Computed values

* Zn2Be3Ge2Si3N10 in Pmc21: derived from a search for surface states (r2SCAN) share of the crystal's semilocal gap that the face keeps 95 %
* orthorhombic Al2 As3 Be1 Cu1 Ge1 S2 in C222, no. 21: derived from a search for surface states (r2SCAN) share of the crystal's semilocal gap that the face keeps 100 %
* monoclinic Ag1 Al1 Be1 Mg1 Te4 in Pc, no. 7: derived from a search for surface states (r2SCAN+rVV10) (remark: may differ on a face or cut of like energy) share of the crystal's semilocal gap that the face keeps 100 %
* monoclinic Ga1 H4 In1 P4 Zn1 in Pc, no. 7: derived from a search for surface states (r2SCAN) share of the crystal's semilocal gap that the face keeps 85 %
* chalcopyrite ZnSiP2: derived from a search for surface states (r2SCAN) share of the crystal's semilocal gap that the face keeps 64 %
* MgBe4Se2S3 in P3m1: derived from a search for surface states (r2SCAN+rVV10) share of the crystal's semilocal gap that the face keeps 90 %
* rhombohedral yttrium indium sulfide (YInS2) in R-3m, no. 166: derived from a search for surface states (r2SCAN+rVV10) share of the crystal's semilocal gap that the face keeps 100 %
* triclinic Ba4 Ge5 O20 Si3 in P1, no. 1: derived from a search for surface states (r2SCAN) (remark: may differ on a face or cut of like energy) share of the crystal's semilocal gap that the face keeps 92 %
* trigonal Al6 Be8 Ge2 Mg3 N16 in P-3m1, no. 164: derived from a search for surface states (r2SCAN) share of the crystal's semilocal gap that the face keeps 94 %
* Cs2WNIBr4 in I4mm: derived from a search for surface states (r2SCAN) (remark: the crystal distorts in a learned potential) share of the crystal's semilocal gap that the face keeps 85 %
* orthorhombic Ag1 Au1 Ge1 Ra1 S4 in P2_12_12, no. 18: derived from a search for surface states (r2SCAN) share of the crystal's semilocal gap that the face keeps 100 %
* Be2Ga5P5Se2 in Pmn21: derived from a search for surface states (r2SCAN) (remark: may differ on a face or cut of like energy) share of the crystal's semilocal gap that the face keeps 98 %
* orthorhombic indium aluminum phosphide (In2AlP3) in Cmc2_1, no. 36: derived from a search for surface states (r2SCAN) (remark: may differ on a face or cut of like energy) share of the crystal's semilocal gap that the face keeps 100 %
* forsterite (Mg2SiO4) in Pnma, no. 62: derived from a search for surface states (r2SCAN) share of the crystal's semilocal gap that the face keeps 82 %
* apatite-type Ba5(AsO4)3F: derived from a search for surface states (r2SCAN) share of the crystal's semilocal gap that the face keeps 96 %
* tetragonal Hf2 N2 Te1 in P4_2/nmc, no. 137: derived from a search for surface states (r2SCAN) share of the crystal's semilocal gap that the face keeps 92 %
* orthorhombic Al2 P2 S1 Zn1 in Pmn2_1, no. 31: derived from a search for surface states (r2SCAN) share of the crystal's semilocal gap that the face keeps 96 %